First-principles data

| compound | case | functional | remark | result |
|---|---|---|---|---|
| chlorinated rutile TiO2(110), with 2.6 terminal Cl and 2.6 bridging Cl per nm² | O atom (bonded to Ru, and to Ti of the surface; one of 2 alike) of intact adsorbed RuO4, θ = 0.87 nm⁻² | r²SCAN ΔSCF on r²SCAN+rVV10 geometries | its lab check passed, but had no case like this; less sure, as electrons probably drifted into a level that the hole pulls down | BE(O 1s) relative to E$_{vac}$ of the surface prior to adsorption (single-line experimental calibration) 538.11 eV; ΔBE(O 1s) vs. the substrate peak 1.53 eV; final-state (screening) contribution to the O 1s binding energy shift from the substrate line -0.61 eV |
| α-cristobalite SiO2(101) with 4.9 single silanols per nm² | O atom (in CHO2Ru; bonded to C and Ru; accepting an H bond from O; one of 2 alike) of the adsorbed product of the step O-Ru(C5H5)* + HCOOH → O-Ru(O2CH)* + CpH (earlier: RuCp2 binds at O-H and loses Cp as CpH), coverage 0.61 per nm² | HSE06 ΔSCF on r²SCAN+rVV10 geometries | its lab check passed, but had no case like this; the product may have lower forms | BE(O 1s) relative to E$_{vac}$ of the surface prior to adsorption (single-line experimental calibration) 538.38 eV; ΔBE(O 1s) vs. the substrate peak 0.43 eV |
| clean Al(111) | O atom (in CO; bonded to C; one of 2 alike) of the adsorbed product of the step W(CO)5* → W(CO)4* + CO* (earlier: W(CO)6 dissociates at its bond to CO), θ = 0.91 nm⁻² | r²SCAN ΔSCF on r²SCAN+rVV10 geometries | its lab check passed, but had no case like this; the product may have lower forms | O 1s core-level binding energy (CLBE, Fermi-level reference, aligned to one measured peak) 532.58 eV |
| clean Si$_{0.5}$Ge$_{0.5}$(100)-p(2×2) with buckled dimers | O atom (bonded to 2 O) of intact adsorbed O3, θ = 0.82 nm⁻² | r²SCAN ΔSCF on r²SCAN+rVV10 geometries | one random arrangement of the alloy; at best metastable, as a reacted form is lower; less sure, as electrons probably drifted into a level that the hole pulls down | BE(O 1s) relative to E$_{vac}$ of the surface prior to adsorption (single-line experimental calibration) 537.86 eV |
| hydroxylated wurtzite ZnO(0001), with 5.6 bridging OH per nm² | O atom (in C2H7O3Sn; bonded to C and Sn, and to Zn of the surface) of the adsorbed product of the step O-Sn(OMe)3* + H2O → O-Sn(OH)(OMe)2* + MeOH (earlier: Sn(OMe)4 monomer binds at O-H and loses OMe as MeOH), coverage 0.92 per nm² | r²SCAN ΔSCF on r²SCAN+rVV10 geometries | its lab check passed, but had no case like this; the slab has an unscreened polarization field; the slab's own field lowers the top's lines by roughly 0.2 eV against the substrate's; the product may have lower forms | BE(O 1s) relative to E$_{vac}$ of the surface prior to adsorption (single-line experimental calibration) 534.91 eV; ΔBE(O 1s) vs. the substrate peak 1.63 eV; ΔBE_initial(O 1s) vs. substrate peak 0.69 eV |
| CH$_3$-terminated Si(111) (one CH$_3$ per surface Si atom) | O atom (in HO2Ru; bonded to Ru, and to 2 Si of the surface) of reacted RuO4 (split into HORu (with H from the slab, on C) and 3 × O (on Si)), θ = 0.87 nm⁻² | HSE06 ΔSCF on r²SCAN+rVV10 geometries | its lab check passed, but had no case like this; other products may be lower | BE(O 1s) relative to E$_{vac}$ of the surface prior to adsorption (single-line experimental calibration) 535.81 eV |
| hydroxylated α-Al$_2$O$_3$(0001) surface with 15.3 bridging OH groups per nm² | O atom (in C4H10AlO3; bonded to 2 O) of the adsorbed product of the step O-AlEt2* + O3 → O-AlEt(CH2CH2-OOOH)* (earlier: AlEt3 monomer binds at O-H and loses Et as C2H6), θ = 0.73 nm⁻² | r²SCAN ΔSCF on r²SCAN+rVV10 geometries | its lab check passed, but had no case like this; the product may have lower forms; less sure, as electrons probably drifted into a level that the hole pulls down | BE(O 1s) relative to E$_{vac}$ of the surface prior to adsorption (single-line experimental calibration) 539.10 eV; ΔBE(O 1s) vs. the substrate peak 4.86 eV; final-state (screening) contribution to the O 1s binding energy shift from the substrate line -0.08 eV |
| clean Ir(111) | O atom (in CO; bonded to C) of the adsorbed product of the step Ni(CO)4 → Ni(CO)3* + CO*, θ = 0.98 nm⁻² | RPBE ΔSCF on r²SCAN+rVV10 geometries | its lab check passed, but had no case like this; the product may have lower forms | O 1s core-level binding energy (CLBE, Fermi-level reference, aligned to one measured peak) 532.05 eV |
| bare β-Ga2O3(010) | O atom (bonded to C; O-C 1.13 Å) of intact adsorbed Mo(CO)6, coverage 0.73 per nm² | HSE06 ΔSCF on r²SCAN+rVV10 geometries | its lab check passed, but had no case like this; the surface is metastable, as it has a lower form; less sure, as electrons probably drifted into a level that the hole pulls down | BE(O 1s) relative to E$_{vac}$ of the surface prior to adsorption (single-line experimental calibration) 540.58 eV; ΔBE(O 1s) vs. the substrate peak 4.29 eV |
| non-crystalline HfO$_2$ carrying 6.7 fluorine atoms per nm² of surface | surface O atom (bonded to H and 3 Hf; 3.3 Å below the adsorbate-free surface's top heavy atom) beside reacted HBr (split into Br (on Hf) and H (on O)), θ = 0.84 nm⁻² | HSE06 ΔSCF on r²SCAN+rVV10 geometries | its lab check passed, but had no case like this; one small patch, and a learned potential made the glass; the surface is metastable, as it has a lower form; other products may be lower | BE(O 1s) relative to E$_{vac}$ of the surface prior to adsorption (single-line experimental calibration) 538.00 eV; ΔBE(O 1s) vs. the substrate peak 2.37 eV |
| pristine bixbyite-type In$_2$O$_3$(111) | surface O atom (bonded to 3 In, and to C of the adsorbate; 0.2 Å above the adsorbate-free surface's top heavy atom) beside intact adsorbed hexafluoroacetylacetone (enol), θ = 0.56 nm⁻² | PBEsol ΔSCF on r²SCAN+rVV10 geometries | its lab check passed, but had no case like this | BE(O 1s) relative to E$_{vac}$ of the surface prior to adsorption (single-line experimental calibration) 536.61 eV; ΔBE(O 1s) vs. the substrate peak 1.50 eV |
| clean MgO(100) surface | O atom (bonded to C; O-C 1.14 Å; one of 2 alike) of intact adsorbed Mo(CO)6, θ = 0.71 nm⁻² | HSE06 ΔSCF on r²SCAN+rVV10 geometries | its lab check passed, but had no case like this; a bond of the surface opens | BE(O 1s) relative to E$_{vac}$ of the surface prior to adsorption (single-line experimental calibration) 538.01 eV; ΔBE(O 1s) vs. the substrate peak 4.31 eV |